{"compound": "Sr2MnN3", "space_group": "P-1, triclinic", "method": "DFT (r2SCAN)", "electron effective mass at 17° from the normal to the ac plane [mₑ]": 1.1, "electron effective mass in a direction tilted 10 degrees from the a axis [mₑ]": 3.4, "conduction-band effective mass at 5° from the normal to the (001) plane [mₑ]": 6.2}
{"compound": "ZrRu3B", "space_group": "Pm-3m, cubic", "method": "DFT (r2SCAN)", "interband imaginary permittivity ε″ at 0.5 eV": 37, "interband imaginary permittivity ε″ at 0.75 eV": 27, "interband imaginary permittivity ε″ at 1 eV": 16, "interband imaginary permittivity ε″ at 1.25 eV": 12, "interband imaginary permittivity ε″ at 1.5 eV": 9.0, "interband imaginary permittivity ε″ at 2 eV": 13}
{"compound": "K2USnTe4", "space_group": "P2/m, monoclinic", "method": "r2SCAN+rVV10 shifted to the HSE06 gap", "theoretical absorption onset relative to the band gap [eV]": 0.37, "photon energy at which the direct absorption coefficient reaches 10 μm⁻¹ [eV]": 2.24, "direct absorption coefficient at 589 nm [per μm]": 8.1, "theoretical maximum power conversion efficiency of a 0.5 μm thick solar cell from direct absorption [%]": 22.7}
{"compound": "Ni15Zn4Al", "space_group": "P4/mmm, tetragonal", "method": "DFT (r2SCAN)", "mean Ni Bader volume [Å3]": 11.6, "mean Zn Bader volume [Å3]": 10.4, "mean Al Bader volume [Å3]": 4.9}
{"compound": "RbLiCmO3", "space_group": "Cmcm, orthorhombic", "method": "DFT (r2SCAN)", "formation enthalpy [eV/atom]": -2.4}
{"compound": "ZnMn2O4", "space_group": "I41/a", "method": "r2SCAN+U", "mean Zn Bader volume [Å3]": 10.8, "mean Mn Bader volume [Å3]": 7.8, "mean O Bader volume [Å3]": 12.2}
{"compound": "CH3O3PSn (tin(II) methylphosphonate)", "space_group": "P2_1/c, monoclinic", "method": "r2SCAN+rVV10", "elastic stiffness constant C44 [GPa]": 10.1, "elastic stiffness constant C55 [GPa]": 25.0, "elastic stiffness constant C66 [GPa]": 7.8, "elastic stiffness constant C15 [GPa]": 8.3, "elastic stiffness constant C25 [GPa]": 0.5, "elastic stiffness constant C35 [GPa]": 7.2}
{"compound": "CaMn2Ge2", "space_group": "I4/mmm, tetragonal", "method": "DFT (r2SCAN)", "size of the Mn NMR quadrupolar coupling CQ [MHz]": 6.87, "highest ν_NQR(Mn) [MHz]": 2.06, "Vzz at the Ge nucleus [×10²¹ V/m²]": 10.1, "electric field gradient asymmetry η at the germanium nucleus": 0.00, "size of the Ge NMR quadrupolar coupling CQ [MHz]": 47.9, "highest ν_NQR(Ge) [MHz]": 7.99}
{"compound": "RbUTiTe5", "space_group": "Pmma", "method": "r2SCAN+rVV10", "minimum titanium–tellurium bond distance d_min [Å]": 2.77, "smallest tellurium–tellurium separation d_min [Å]": 3.06, "minimum uranium–tellurium bond distance d_min [Å]": 3.08, "minimum rubidium–tellurium bond distance d_min [Å]": 3.86}
{"compound": "Sr2Pt2In", "space_group": "C2/c, monoclinic", "method": "DFT (r2SCAN)", "optical absorption per unit volume of a small spherical particle in water between 400 and 700 nm [μm²/μm³]": 24, "optical absorption per unit volume of a small spherical particle in water between 700 and 1350 nm [μm²/μm³]": 5.5}
{"compound": "CeUO5", "space_group": "C2/c, monoclinic", "method": "hybrid DFT (HSE06)", "theoretical energy band gap [eV]": 3.2}
{"compound": "Ba2NiAs2", "space_group": "C2/m", "method": "r2SCAN+rVV10", "⟨ε2^inter⟩ (800–2500 nm)": 9.5}
{"compound": "CaSb2F12", "space_group": "P-1", "method": "GW (G0W0 from r2SCAN)", "theoretical smallest direct gap [eV]": 10.13, "quasiparticle residue at the top of the valence band": 0.80, "Z(CBM)": 0.87, "bandgap calculated with spin–orbit coupling (SOC) [eV]": 10.12, "theoretical smallest direct gap including spin–orbit coupling (SOC) [eV]": 10.12}
{"compound": "Co5NiAl6", "space_group": "Cmmm, orthorhombic", "method": "DFT (r2SCAN)", "theoretical energy band gap [eV]": 0.0}
{"compound": "Ti6Rh7Al16", "space_group": "Fm-3m", "method": "DFT (r2SCAN)", "Ti 3d PDOS at EF (states/eV/Ti atom)": 1.31, "Rh 4d PDOS at EF (states/eV/Rh atom)": 0.34, "Al 3p PDOS at EF (states/eV/Al atom)": 0.26}
{"compound": "AgAuSb", "space_group": "F-43m, cubic", "method": "DFT (r2SCAN)", "interband imaginary permittivity ε″ at 0.5 eV": 28, "interband imaginary permittivity ε″ at 0.75 eV": 19, "interband imaginary permittivity ε″ at 1 eV": 9.3, "interband imaginary permittivity ε″ at 1.25 eV": 4.7, "interband imaginary permittivity ε″ at 1.5 eV": 11, "interband imaginary permittivity ε″ at 2 eV": 6.4}
{"compound": "BaSr2", "space_group": "Immm, orthorhombic", "method": "DFT (r2SCAN)", "ρλ along the worst axis [×10⁻¹⁶ Ω m²]": 56.1}
{"compound": "Pd8In2P", "space_group": "P4/mmm, tetragonal", "method": "DFT (r2SCAN)", "free-carrier plasma frequency [eV]": 3.71, "√⟨v_F²⟩ [×10⁵ m/s]": 5.85, "ρλ [×10⁻¹⁶ Ω m²]": 22.6, "lowest free-carrier plasma energy [eV]": 2.79, "ωp,max [eV]": 4.09, "resistivity × MFP along the best axis [×10⁻¹⁶ Ω m²]": 19.2}
{"compound": "NaLiY2S4", "space_group": "Imma", "method": "DFT (r2SCAN)", "electron effective mass [mₑ]": 0.52}
{"compound": "Ba2Au4InGe3", "space_group": "P-4m2", "method": "DFT (r2SCAN)", "DOS at EF [per eV per atom]": 0.42}
{"compound": "PrPS", "space_group": "Pnma", "method": "hybrid DFT (HSE06)", "remark": "4f levels left out", "theoretical energy band gap [eV]": 0.7}
{"compound": "Ca8Zn2P", "space_group": "C2/m", "method": "DFT (r2SCAN)", "mean atomic volume [A^3/atom]": 34}
{"compound": "CsLaSnSe3", "space_group": "P21/m", "method": "r2SCAN+rVV10", "mean atomic volume [A^3/atom]": 37}
{"compound": "CuSn2S4", "space_group": "Fd-3m, cubic", "method": "DFT (r2SCAN)", "mean atomic volume [A^3/atom]": 21}